According to PBE0-D3(BJ)/SMD//B3LYP-D4, the aqueous oxidation of the Si-H bond of SiH(GeH3)2-H (a cluster model of SiGe) by peracetic acid with HF (3 further explicit waters, etchant at 1 mol/L, its parts already together, one-step oxidation) (remark: this method missed its lab check) has a Gibbs energy barrier at 25 °C (largest rise from the reactants or any minimum reached first) of 118.3 kJ/mol and a log10 of the Eyring rate per bond in s⁻¹ (25 °C, 1 mol/L of preassociated etchant) of -7.9. According to ωB97M-V/C-PCM//B3LYP-D4, the aqueous cleavage of the Ge-Si bond of Ge(SiH3)(OH)F-SiH3 (a cluster model of SiGe) by HF2⁻ (3 further explicit waters, etchant at 1 mol/L, an alternative to the lowest path found, associative path) (remark: this method missed its lab check; rough, as a constrained structure stands in for a saddle; ωB97M-V's barriers for Ge and SiGe are far above those from measured etch rates) has a Gibbs energy barrier at 25 °C (largest rise from the reactants or any minimum reached first) of 139.8 kJ/mol. According to PBE0-D3(BJ)/SMD//B3LYP-D4, the aqueous cleavage of the Si-O bond of Si(CH3)(OH)2-OSiH3 (a cluster model of a low-k organosilicate) by water (helped by acetic acid) (explicit solvation by 3 further H2O, 1 mol dm⁻³ etchant, associative mechanism as an alternative to the lowest route found) (remark: this method missed its lab check) has a Gibbs energy barrier at 25 °C (largest rise from the reactants or any minimum reached first) of 91.1 kJ/mol. At the ωB97M-V/SMD//B3LYP-D4 level, the cleavage of the Si–H bond in the Si(SiH3)3–H cluster model of silicon by F⁻ in aqueous solution (1 M etchant, 4 more waters treated explicitly, direct channel with no intermediate adduct, distinct from the lowest-lying path found) (remark: this method missed its lab check) shows a Gibbs energy barrier at 25 °C (largest rise from the reactants or any minimum reached first) of 134.1 kJ/mol. At the ωB97M-V/SMD//B3LYP-D4 level, aqueous-phase Si–O bond scission in the SiO2 cluster model Si(OH)F2-OSi(OH)3 by HF in the presence of H3PO4 (explicit solvation by 3 extra waters, 1 molar etchant in preassociated form, associative channel) (remark: this method missed its lab check) shows a Gibbs energy barrier at 25 °C (largest rise from the reactants or any minimum reached first) of 37.4 kJ/mol and a log10 of the Eyring rate per bond in s⁻¹ (25 °C, 1 mol/L of preassociated etchant) of 6.2. At the PBE0-D3(BJ)/SMD//B3LYP-D4 level, the cleavage of the Ge–Ge bond in the Ge cluster model Ge(GeH3)(OH)2-GeH3 by aqueous HF2⁻ (explicit solvation by 3 further H2O, 1 mol dm⁻³ etchant, associative mechanism as an alternative to the lowest route found) (remark: this method missed its lab check; ωB97M-V's barriers for Ge and SiGe are far above those from measured etch rates) shows a Gibbs energy barrier at 25 °C (largest rise from the reactants or any minimum reached first) of 116.5 kJ/mol. At the DLPNO-CCSD(T)/CBS//B3LYP-D4 plus ωB97M-V/SMD solvation level, the aqueous cleavage of the Si-H bond of Si(OSiH3)(SiH3)2-H (a cluster model of silicon's native oxide) by acid hydrolysis with H3O⁺ (3 further explicit waters, etchant at 1 mol/L, an alternative to the lowest path found, associative path) (remark: this method missed its lab check; a structure keeps a stray imaginary mode; probably too high, as the hydronium must stay beside the bond) shows a Gibbs energy barrier at 25 °C (largest rise from the reactants or any minimum reached first) of 139.0 kJ/mol. At the PBE0-D3(BJ)/SMD//B3LYP-D4 level, the breaking of the Si-O bond in a cluster model of SiO2, Si(OH)3-OSiH3, on reaction with H3PO4 in the aqueous phase (1 extra explicit water, etchant concentration 1 mol dm⁻³, secondary associative pathway (the lowest path found is another)) (remark: this method missed its lab check) shows a Gibbs energy barrier at 25 °C (largest rise from the reactants or any minimum reached first) of 73.7 kJ/mol. According to PBE0-D3(BJ)/SMD//B3LYP-D4, H3PO4 attack on the Sb-O bond of Sb(OH)2-OSb(OH)2 in water, Sb(OH)2-OSb(OH)2 being a cluster model of the native oxide of an III-V compound of Sb (associative attack at 1 molar etchant, with 3 more water molecules included explicitly) (remark: this method missed its lab check) has a Gibbs energy barrier at 25 °C (largest rise from the reactants or any minimum reached first) of 16.9 kJ/mol and a log10 of the Eyring rate per bond in s⁻¹ (25 °C, 1 mol/L of etchant) of 9.8. At the r2SCAN-D4/SMD//B3LYP-D4 level, the breaking of the Hf-O bond in a cluster model of HfO2, Hf(OH)3-OHf(OH)3, on reaction with H3PO4 in the aqueous phase (1 further explicit water, etchant at 1 mol/L, an alternative to the lowest path found, a path on which the metal first binds the new group) (remark: this method missed its lab check; the metal has fewer neighbors than in many solids, so may react far more easily than its film; the metal may hold too few waters; ωB97M-V's barriers on metals are below measured ones; forms with a further bridge, which can be much lower, were left out) shows a Gibbs energy barrier at 25 °C (largest rise from the reactants or any minimum reached first) of 53.2 kJ/mol. According to PBE0-D3(BJ)/SMD//B3LYP-D4, Ge-Ge bond oxidation by aqueous peracetic acid (Ge cluster model Ge(OH)F2-GeH3) (3 extra explicit H2O, [etchant] = 1 M, multistep oxidation, not the lowest path found) (remark: this method missed its lab check; ωB97M-V's barriers for Ge and SiGe are far above those from measured etch rates) has a Gibbs energy barrier at 25 °C (largest rise from the reactants or any minimum reached first) of 85.5 kJ/mol. At the ωB97M-V/C-PCM//B3LYP-D4 level, the reaction of F⁻(aq) with the low-k SiOCH model cluster SiF3-CH3 that breaks the Si–C bond (associative attack at 1 molar etchant, with 6 more water molecules included explicitly) (remark: this method missed its lab check) shows a Gibbs energy barrier at 25 °C (largest rise from the reactants or any minimum reached first) of 122.7 kJ/mol and a log10 of the Eyring rate per bond in s⁻¹ (25 °C, 1 mol/L of etchant) of -8.7. At the r2SCAN-D4/SMD//B3LYP-D4 level, the Si-O bond-breaking step in wet etching of low-k OSG (modeled by the Si(CH3)(OH)2-OSi(OH)3 cluster) by H3PO4 plus H3O⁺ in water (3 extra explicit H2O, [preassociated etchant] = 1 M, associative alternative to the lowest-energy path found) (remark: this method missed its lab check) shows a Gibbs energy barrier at 25 °C (largest rise from the reactants or any minimum reached first) of 79.1 kJ/mol. According to ωB97M-V/C-PCM//B3LYP-D4, the reaction in water of the H2F3⁻ anion with the silicon nitride model compound Si(NH2)(OH)2-NH2 to break the Si–N bond (explicit solvation by 3 further H2O, 1 mol dm⁻³ etchant, associative mechanism as an alternative to the lowest route found) (remark: this method missed its lab check; ωB97M-V's Si-N barriers are far below those from measured etch rates) has a Gibbs energy barrier at 25 °C (largest rise from the reactants or any minimum reached first) of 33.6 kJ/mol. At the ωB97M-V/C-PCM//B3LYP-D4 level, the aqueous-phase water attack that cleaves the Si-C bond of a low-k carbon-doped oxide model (the Si(OH)3-CH3 cluster) (2 further explicit waters, in pure water, an alternative to the lowest path found, dissociative path) (remark: this method missed its lab check; rough, as a constrained structure stands in for a saddle) shows a Gibbs energy barrier at 25 °C (largest rise from the reactants or any minimum reached first) of 226.4 kJ/mol. At the r2SCAN-D4/SMD//B3LYP-D4 level, Si–Ge bond oxidation in Si(GeH3)(OH)2-GeH3 (SiGe cluster model) by aqueous H2O2 (stepwise oxidation mechanism, +1 explicit H2O, 1 M etchant) (remark: this method missed its lab check; ωB97M-V's barriers for Ge and SiGe are far above those from measured etch rates) shows a Gibbs energy barrier at 25 °C (largest rise from the reactants or any minimum reached first) of 83.2 kJ/mol and a log10 of the Eyring rate per bond in s⁻¹ (25 °C, 1 mol/L of etchant) of -1.8. According to ωB97M-V/C-PCM//B3LYP-D4, Si-Si bond cleavage in SiH2(SiH3)-SiH3 (a cluster model of silicon) by HF2⁻ in aqueous solution (1 M etchant, 4 more waters treated explicitly, direct channel with no intermediate adduct, distinct from the lowest-lying path found) (remark: this method missed its lab check) has a Gibbs energy barrier at 25 °C (largest rise from the reactants or any minimum reached first) of 105.3 kJ/mol. At the r2SCAN-D4/SMD//B3LYP-D4 level, the silicon nitride wet-etch step in which water, aided by HF, cleaves the Si-N bond of the model cluster Si(NH2)2(OH)-NHSiH3 in aqueous solution (associative attack at 1 molar etchant, with 3 more water molecules included explicitly) (remark: this method missed its lab check; probably overstates the barrier, as another protonated group would leave first; ωB97M-V's Si-N barriers are far below those from measured etch rates) shows a Gibbs energy barrier at 25 °C (largest rise from the reactants or any minimum reached first, even off the path) of 61.9 kJ/mol and a log10 of the Eyring rate per bond in s⁻¹ (25 °C, 1 mol/L of etchant) of 1.9. At the r2SCAN-D4/SMD//B3LYP-D4 level, the aqueous cleavage of the Si-N bond of Si(NH2)F2-NHSiH3 (a cluster model of silicon nitride) by H2F3⁻ (3 further explicit waters, etchant at 1 mol/L, an alternative to the lowest path found, associative path) (remark: this method missed its lab check; rough, as a constrained structure stands in for a saddle; ωB97M-V's Si-N barriers are far below those from measured etch rates) shows a Gibbs energy barrier at 25 °C (largest rise from the reactants or any minimum reached first) of 46.1 kJ/mol. At the LC-ωPBE-D3(BJ)/SMD//B3LYP-D4 level, the aqueous cleavage of the Si-Si bond of Si(OH)-Si at a corner of a ten-atom cage cut from silicon and capped with H, as on a (111) face (a cluster model of silicon) by water (helped by H3PO4) (explicit solvation by 3 further H2O, 1 mol dm⁻³ etchant, associative mechanism as an alternative to the lowest route found) (remark: this method missed its lab check; the vibrations don't confirm a saddle) shows a Gibbs energy barrier at 25 °C (largest rise from the reactants or any minimum reached first) of 128.8 kJ/mol. At the ωB97M-V/C-PCM//B3LYP-D4 level, Ti-N bond breaking by aqueous H3PO4 etchant on surface-oxidized Ti nitride (surface cluster model TiF3-NHTi(OH)3) (3 added explicit waters, c(etchant) = 1 mol/L, via initial addition of the new group to the metal) (remark: this method missed its lab check; rough, as its top isn't a saddle; the metal has fewer neighbors than in many solids, so may react far more easily than its film; the metal may hold too few waters; ωB97M-V's barriers on metals are below measured ones; forms with a further bridge, which can be much lower, were left out) shows a Gibbs energy barrier at 25 °C (largest rise from the reactants or any minimum reached first) of 31.9 kJ/mol and a log10 of the Eyring rate per bond in s⁻¹ (25 °C, 1 mol/L of etchant) of 7.2. At the LC-ωPBE-D3(BJ)/SMD//B3LYP-D4 level, the aqueous cleavage of the Ge-Si bond of GeH2(SiH3)-SiH3 (a cluster model of SiGe) by water (4 further explicit waters, in pure water, an alternative to the lowest path found, direct path with no adduct) (remark: this method missed its lab check; rough, as a constrained structure stands in for a saddle; ωB97M-V's barriers for Ge and SiGe are far above those from measured etch rates) shows a Gibbs energy barrier at 25 °C (largest rise from the reactants or any minimum reached first) of 211.3 kJ/mol. According to LC-ωPBE-D3(BJ)/SMD//B3LYP-D4, the aqueous cleavage of the Si-B bond of Si(OH)3-BH3⁻ (a cluster model of boron-doped silicon) by F⁻ (1 M etchant, 3 more waters treated explicitly, direct channel with no intermediate adduct, distinct from the lowest-lying path found) (remark: this method missed its lab check; continuum solvation is poor at so high a charge) has a Gibbs energy barrier at 25 °C (largest rise from the reactants or any minimum reached first) of 153.7 kJ/mol. According to PBE0-D3(BJ)/SMD//B3LYP-D4, the aqueous cleavage of the Si-Si bond of SiH3-SiH3 (a cluster model of silicon) by NH3 (3 further explicit waters, etchant at 1 mol/L, an alternative to the lowest path found, direct path with no adduct) (remark: this method missed its lab check; rough, as a constrained structure stands in for a saddle) has a Gibbs energy barrier at 25 °C (largest rise from the reactants or any minimum reached first) of 144.9 kJ/mol.